Simulation summary

Formula & Space group & Case & Method & Net moment [μB/atom] \\
\hline
Mg$_{2}$MnI$_{6}$ & C2/m & - & PBEsol+SOC & 0.55 \\
FeAgNi & I4mm & on the lattice of FeRhNi & BLYP & 1.05 \\
Sr$_{2}$Co$_{2}$GaGe & P4mm & on the lattice of Sr2Ir2GaGe & PBEsol & 0.12 \\
FeCo$_{3}$Mn$_{4}$ & Im$\bar{3}$m & - & LDA & 1.87 \\